Computed values

Task: estimate the vdW-DF2 result for GeLaZn (space group Imma, orthorhombic).
Answer: N(E) within ~0.2 eV of E_F 0.708 states/eV per atom

Task: estimate the r²SCAN-L result for ordered LaSe0.75S0.25 (space group Pm-3m, cubic) (on the lattice of Y4Se3S) (remark: doubtful: the k-mesh, or the interpolation on it, may be too coarse).
Answer: N(E) within ~0.2 eV of E_F 0.444 states/eV per atom

Task: estimate the DFT (LDA) result for rocksalt zirconium nitride (+1.2% uniaxial strain along [001]).
Answer: N(E) within ~0.2 eV of E_F 0.318 states/eV per atom, Fermi-surface average of v_F 10.50 10⁵ m/s, E(ε) − E(0) 2.908 meV atom⁻¹ and uniaxial stress (tension positive) 6.528 GPa

Task: estimate the OFR2 result for F6YZr (space group Fm-3m, cubic).
Answer: N(E) within ~0.2 eV of E_F 0.960 states/eV per atom